radium tantalum oxide RaTa8O14 (#55) | r2SCAN | κL along a at 300 K (BTE, r2SCAN): 7.86 W/(m·K) | r2SCAN lattice thermal conductivity κL in the b direction at 300 K from the phonon Boltzmann equation: 9.31 W/(m·K) | c-axis lattice thermal conductivity at 300 K from the Boltzmann transport equation with r2SCAN: 10.87 W/(m·K) | phonon MFP at 50% of cumulative κL at 300 K from the Boltzmann transport equation with r2SCAN: 105.6 nm | r2SCAN-BTE orientationally averaged lattice thermal conductivity at 300 K in the isotopically pure limit: 9.39 W/(m·K) | four-phonon scattering fraction for heat-carrying modes at 300 K from the Boltzmann transport equation with r2SCAN: 2.4 %
In2TeS4 (I4/m) | r2SCAN | κL along a at 300 K (BTE, r2SCAN): 3.90 W/(m·K) | r2SCAN lattice thermal conductivity κL in the b direction at 300 K from the phonon Boltzmann equation: 3.90 W/(m·K) | c-axis lattice thermal conductivity at 300 K from the Boltzmann transport equation with r2SCAN: 4.68 W/(m·K) | phonon MFP at 50% of cumulative κL at 300 K from the Boltzmann transport equation with r2SCAN: 57.7 nm | r2SCAN-BTE orientationally averaged lattice thermal conductivity at 300 K in the isotopically pure limit: 4.18 W/(m·K) | four-phonon scattering fraction for heat-carrying modes at 300 K from the Boltzmann transport equation with r2SCAN: 9.6 %
barium tin oxide BaSn3O4 (#190) | r2SCAN | κL along a at 300 K (BTE, r2SCAN): 1.85 W/(m·K) | r2SCAN lattice thermal conductivity κL in the b direction at 300 K from the phonon Boltzmann equation: 1.85 W/(m·K) | c-axis lattice thermal conductivity at 300 K from the Boltzmann transport equation with r2SCAN: 6.88 W/(m·K) | phonon MFP at 50% of cumulative κL at 300 K from the Boltzmann transport equation with r2SCAN: 40.5 nm | r2SCAN-BTE orientationally averaged lattice thermal conductivity at 300 K in the isotopically pure limit: 3.57 W/(m·K) | four-phonon scattering fraction for heat-carrying modes at 300 K from the Boltzmann transport equation with r2SCAN: 7.0 %
La3N2Se (#164) | r2SCAN (remark: without scattering by electrons; metallic, and in good metals electrons carry most of the heat; the lattice part leaves out scattering by electrons, so may be too high) | κL along a at 300 K (BTE, r2SCAN): 4.84 W/(m·K) | r2SCAN lattice thermal conductivity κL in the b direction at 300 K from the phonon Boltzmann equation: 4.84 W/(m·K) | c-axis lattice thermal conductivity at 300 K from the Boltzmann transport equation with r2SCAN: 5.42 W/(m·K) | r2SCAN-BTE orientationally averaged lattice thermal conductivity at 300 K in the isotopically pure limit: 5.06 W/(m·K) | LTC in the direction of easiest heat flow at 300 K from the phonon Boltzmann equation at the r2SCAN level: 5.42 W/(m·K)
palladium indium oxide Pd2InO4 (#88) | r2SCAN (remark: without scattering by electrons; metallic, and in good metals electrons carry most of the heat; the lattice part leaves out scattering by electrons, so may be too high) | κL along a at 300 K (BTE, r2SCAN): 7.50 W/(m·K) | r2SCAN lattice thermal conductivity κL in the b direction at 300 K from the phonon Boltzmann equation: 7.50 W/(m·K) | c-axis lattice thermal conductivity at 300 K from the Boltzmann transport equation with r2SCAN: 4.82 W/(m·K) | r2SCAN-BTE orientationally averaged lattice thermal conductivity at 300 K in the isotopically pure limit: 6.71 W/(m·K) | LTC in the direction of easiest heat flow at 300 K from the phonon Boltzmann equation at the r2SCAN level: 7.50 W/(m·K)
rubidium arsenide RbAs (#19) | r2SCAN | κL along a at 300 K (BTE, r2SCAN): 0.76 W/(m·K) | r2SCAN lattice thermal conductivity κL in the b direction at 300 K from the phonon Boltzmann equation: 0.39 W/(m·K) | c-axis lattice thermal conductivity at 300 K from the Boltzmann transport equation with r2SCAN: 0.41 W/(m·K) | phonon MFP at 50% of cumulative κL at 300 K from the Boltzmann transport equation with r2SCAN: 7.0 nm | r2SCAN-BTE orientationally averaged lattice thermal conductivity at 300 K in the isotopically pure limit: 0.52 W/(m·K) | four-phonon scattering fraction for heat-carrying modes at 300 K from the Boltzmann transport equation with r2SCAN: 10.2 %
AgNiF6 (P-1) | r2SCAN (remark: without scattering by spins) | κL along a at 300 K (BTE, r2SCAN): 2.35 W/(m·K) | r2SCAN lattice thermal conductivity κL in the b direction at 300 K from the phonon Boltzmann equation: 2.40 W/(m·K) | c-axis lattice thermal conductivity at 300 K from the Boltzmann transport equation with r2SCAN: 2.72 W/(m·K) | r2SCAN-BTE orientationally averaged lattice thermal conductivity at 300 K in the isotopically pure limit: 2.41 W/(m·K) | LTC in the direction of easiest heat flow at 300 K from the phonon Boltzmann equation at the r2SCAN level: 2.72 W/(m·K)
silver cadmium aluminum telluride AgCd2AlTe4 (#121) | r²SCAN+rVV10 | κL along a at 300 K (BTE, r2SCAN): 2.11 W/(m·K) | r2SCAN lattice thermal conductivity κL in the b direction at 300 K from the phonon Boltzmann equation: 2.11 W/(m·K) | c-axis lattice thermal conductivity at 300 K from the Boltzmann transport equation with r2SCAN: 2.11 W/(m·K) | phonon MFP at 50% of cumulative κL at 300 K from the Boltzmann transport equation with r2SCAN: 96.8 nm | r2SCAN-BTE orientationally averaged lattice thermal conductivity at 300 K in the isotopically pure limit: 2.12 W/(m·K) | four-phonon scattering fraction for heat-carrying modes at 300 K from the Boltzmann transport equation with r2SCAN: 28.0 %
CuIn3P2Te2 (P-4m2) | r2SCAN | κL along a at 300 K (BTE, r2SCAN): 12.98 W/(m·K) | r2SCAN lattice thermal conductivity κL in the b direction at 300 K from the phonon Boltzmann equation: 12.98 W/(m·K) | c-axis lattice thermal conductivity at 300 K from the Boltzmann transport equation with r2SCAN: 7.83 W/(m·K) | phonon MFP at 50% of cumulative κL at 300 K from the Boltzmann transport equation with r2SCAN: 113.6 nm | r2SCAN-BTE orientationally averaged lattice thermal conductivity at 300 K in the isotopically pure limit: 11.43 W/(m·K) | four-phonon scattering fraction for heat-carrying modes at 300 K from the Boltzmann transport equation with r2SCAN: 18.5 %
cadmium zinc sulfide CdZn2S3 (#9) | r2SCAN | κL along a at 300 K (BTE, r2SCAN): 11.09 W/(m·K) | r2SCAN lattice thermal conductivity κL in the b direction at 300 K from the phonon Boltzmann equation: 9.83 W/(m·K) | c-axis lattice thermal conductivity at 300 K from the Boltzmann transport equation with r2SCAN: 10.74 W/(m·K) | phonon MFP at 50% of cumulative κL at 300 K from the Boltzmann transport equation with r2SCAN: 228.4 nm | r2SCAN-BTE orientationally averaged lattice thermal conductivity at 300 K in the isotopically pure limit: 10.85 W/(m·K) | 4ph share of heat-carrying phonon scattering at T = 300 K in r2SCAN: 17.4 %
zirconium rhodium oxide Zr3RhO (#63) | r2SCAN (remark: without scattering by electrons; metallic, and in good metals electrons carry most of the heat; the lattice part leaves out scattering by electrons, so may be too high) | κL along a at 300 K (BTE, r2SCAN): 5.00 W/(m·K) | r2SCAN lattice thermal conductivity κL in the b direction at 300 K from the phonon Boltzmann equation: 3.37 W/(m·K) | c-axis lattice thermal conductivity at 300 K from the Boltzmann transport equation with r2SCAN: 4.58 W/(m·K) | r2SCAN-BTE orientationally averaged lattice thermal conductivity at 300 K in the isotopically pure limit: 4.38 W/(m·K) | LTC in the direction of easiest heat flow at 300 K from the phonon Boltzmann equation at the r2SCAN level: 5.00 W/(m·K)
RhSbTe (#198) | r2SCAN | κL along a at 300 K (BTE, r2SCAN): 16.44 W/(m·K) | r2SCAN lattice thermal conductivity κL in the b direction at 300 K from the phonon Boltzmann equation: 16.44 W/(m·K) | c-axis lattice thermal conductivity at 300 K from the Boltzmann transport equation with r2SCAN: 16.44 W/(m·K) | phonon MFP at 50% of cumulative κL at 300 K from the Boltzmann transport equation with r2SCAN: 74.3 nm | r2SCAN-BTE orientationally averaged lattice thermal conductivity at 300 K in the isotopically pure limit: 17.31 W/(m·K) | four-phonon scattering fraction for heat-carrying modes at 300 K from the Boltzmann transport equation with r2SCAN: 5.6 %